First-principles data

crystal  space group  theory  remark  result
ZrPd7  Fm-3m  r2SCAN meta-GGA  -  states at the Fermi level 0.62 per eV per atom
rhombohedral Mg4PdAu3  R-3m  r2SCAN meta-GGA  -  wavelength (dip in reflectance) 690 nm; reflectance (dip in reflectance) 80 %
Pt6ZnBi  P4/mmm  r2SCAN meta-GGA  -  mean Bader charge (Pt) -0.31 e; mean Bader charge (Zn) 0.81 e; mean Bader charge (Bi) 1.08 e
rhombohedral Mo2C (molybdenum hemicarbide)  R-3m  r2SCAN meta-GGA  -  nearest neighbours (Mo–C) 2.11 Å
monoclinic C11H14N2O7S  P21  r²SCAN+rVV10  -  electrons per atom (filled shells, C 2p) 2.6; band centre from the valence band top (filled shells, C 2p) -5.45 eV; electrons per atom (filled shells, H 1s) 0.7; band centre from the valence band top (filled shells, H 1s) -5.60 eV; electrons per atom (filled shells, O 2p) 4.7; band centre from the valence band top (filled shells, O 2p) -3.23 eV
YRhPt2Ge2  P-3m1  r2SCAN meta-GGA  -  electrons per atom (filled shells, Ge 4s) 1.4; band centre from the Fermi level (filled shells, Ge 4s) -9.75 eV; electrons per atom (filled shells, Ge 4p) 2.9; band centre from the Fermi level (filled shells, Ge 4p) -4.29 eV
orthorhombic V6IrAl  Amm2  r2SCAN meta-GGA  -  states at the Fermi level per eV per atom of its element (V 3d) 0.45; states at the Fermi level per eV per atom of its element (Ir 5d) 0.18; states at the Fermi level per eV per atom of its element (Al 3p) 0.086
orthorhombic Mg3Rh3Zn  Cmmm  r2SCAN meta-GGA  -  mean Bader basin volume (Mg) 6.4 Å³; mean Bader basin volume (Rh) 26.2 Å³; mean Bader basin volume (Zn) 15.6 Å³
tetragonal CaMg2SbN  P4/mmm  r²SCAN + spin-orbit coupling  -  valence split off energy 0.44 eV; valence spin splitting 0.00 meV; valence spin splitting coefficient α 0.00 eV Å; conduction spin splitting 0.00 meV; conduction spin splitting coefficient α 0.00 eV Å
tetragonal Ta2Co2AlSb  I-42d  r2SCAN meta-GGA  -  distance to the next valence band 0.00 eV
monoclinic BaTa(PO4)2  C2/m  r2SCAN meta-GGA  -  quadrupole coupling size (Ta) 1458 MHz; highest NQR line (Ta) 312 MHz; field gradient Vzz (P) -3.14 ×10²¹ V/m²; field gradient's asymmetry (P) 0.55
triclinic C22H24N2O8  P-1  HSE06 hybrid DFT  -  theoretical least direct gap 2.68 eV; theoretical band gap with spin-orbit coupling 2.68 eV
triclinic EuNpO4(OH)·H2O  P-1  r2SCAN meta-GGA  -  states at Fermi level with spin-orbit coupling 0.57 per eV per atom
monoclinic PtAl2Br8  C2/m  r²SCAN+rVV10  -  distance to the next valence band 0.00 eV
monoclinic CaZn(SO4)2  C2/m  r2SCAN meta-GGA  -  nearest neighbours (S–O) 1.46 Å; nearest neighbours (Zn–O) 2.00 Å; nearest neighbours (Ca–O) 2.36 Å
orthorhombic CoSeI  Pmmn  r²SCAN+rVV10  -  field gradient Vzz (Co) -2.05 ×10²¹ V/m²; field gradient's asymmetry (Co) 0.21; quadrupole coupling size (Co) 20.8 MHz; highest NQR line (Co) 4.43 MHz; field gradient Vzz (Se) 6.89 ×10²¹ V/m²; field gradient's asymmetry (Se) 0.98
cubic Ni6In2C  Fm-3m  r2SCAN meta-GGA  -  volume 11.8 Å³ per atom
BaRh2Sn2  Fddd  r2SCAN meta-GGA  -  interband ε2 (0.5 eV) 55; interband ε2 (0.75 eV) 33; interband ε2 (1 eV) 20; interband ε2 (1.25 eV) 15; interband ε2 (1.5 eV) 15; interband ε2 (2 eV) 10
monoclinic Sc2NiPtSb2  Pm  r²SCAN shifted to the HSE06 gap  -  refractive index at long wavelengths 4.01; electronic permittivity 16.1; refractive index at 589 nm 4.80; birefringence at long wavelengths 0.031; birefringence at 589 nm 0.116; onset of direct absorption at 1 per μm 1.34 eV
Sr2Pd4In3Sb  P-4m2  r2SCAN meta-GGA  -  absorption of a small sphere in water (400 to 700 nm) 35 μm²/μm³; absorption of a small sphere in water (700 to 1350 nm) 3.9 μm²/μm³
tetragonal Ti2Pt9Au  P4/mmm  r2SCAN meta-GGA  -  electrons per atom (filled shells, Ti 3d) 2.7; band centre from the Fermi level (filled shells, Ti 3d) -3.11 eV; electrons per atom (filled shells, Pt 5d) 8.9; band centre from the Fermi level (filled shells, Pt 5d) -3.60 eV; electrons per atom (filled shells, Au 5d) 9.7; band centre from the Fermi level (filled shells, Au 5d) -4.35 eV
rhombohedral Ba7Hf(BO3)6  R-3  r2SCAN meta-GGA  -  electron mass (in the ab plane) 0.79 m_e; electron mass (along c) 0.74 m_e
monoclinic CaAg2IrF8  P2/m  r2SCAN meta-GGA  -  formation energy -2.12 eV per atom
CaZr4O9  C2/m  r2SCAN meta-GGA  -  volume 12.4 Å³ per atom
monoclinic Cr2ZrTe4  C2/m  r²SCAN+rVV10  -  formation energy -0.65 eV per atom
monoclinic Tl2FeCl4  P21  r²SCAN+U+rVV10  -  energy above hull 51 meV/atom; density 5.08 g/cm³; formation energy with spin-orbit coupling -1.105 eV/atom
rhombohedral Sc4Pd2ZnGa  R-3m  r2SCAN meta-GGA  -  states at the Fermi level per eV per atom of its element (Sc 3d) 0.70; states at the Fermi level per eV per atom of its element (Pd 4d) 0.24; states at the Fermi level per eV per atom of its element (Zn 3d) 0.010; states at the Fermi level per eV per atom of its element (Ga 4s) 0.027; states at the Fermi level per eV per atom of its element (Ga 4p) 0.42
MnVF4  Cmmm  r²SCAN+U  -  site moments (Mn) 4.27 μB; site moments (V) -2.28 μB
orthorhombic La2RhGa3  Fmmm  r2SCAN meta-GGA  -  nearest neighbours (Ga–Ga) 2.51 Å; nearest neighbours (Rh–Ga) 2.52 Å; nearest neighbours (La–Rh) 3.15 Å; nearest neighbours (La–Ga) 3.22 Å
MgTiRuRh  F-43m  r2SCAN meta-GGA  -  electrons per atom (filled shells, Ti 3d) 2.7; band centre from the Fermi level (filled shells, Ti 3d) -2.18 eV; electrons per atom (filled shells, Ru 4d) 7.7; band centre from the Fermi level (filled shells, Ru 4d) -1.87 eV; electrons per atom (filled shells, Rh 4d) 8.5; band centre from the Fermi level (filled shells, Rh 4d) -2.61 eV
monoclinic Ti6WGa5  C2/m  r2SCAN meta-GGA  -  reflectance (450 nm) 50 %; reflectance (550 nm) 53 %; reflectance (633 nm) 56 %; reflectance (650 nm) 56 %
trigonal BaAu2Zn2In  P-3m1  r2SCAN meta-GGA  metallic, and in good metals electrons carry most of the heat  bulk over shear modulus 2.64; longitudinal sound speed 3.25 km/s; transverse sound speed 1.63 km/s; mean sound speed 1.83 km/s; Debye temperature 191 K; minimum lattice thermal conductivity 0.45 W/(m K)